First-principles data

a-HfO<sub>2</sub>-coated a-InGaZn<sub>4</sub>O<sub>7</sub>, O atom (bonded to 1 In at 2.08 Å and 2 Hf at 2.08 to 2.21 Å; 1.0 Å into the amorphous HfO2 from the interface) in a stack
functional: PBEsol ΔSCF on HSE06 geometries
remark: atoms' shifts narrowly missed their lab check; one small model of the interface
oxygen 1s binding energy minus its average over the interior of the amorphous HfO<sub>2</sub> layer: -0.25 eV
initial-state ΔBE(O 1s) vs. mean line in the a-HfO<sub>2</sub> interior: -0.08 eV
O 1s binding-energy shift due to final-state effects (reference: average line inside the amorphous HfO<sub>2</sub> film): -0.17 eV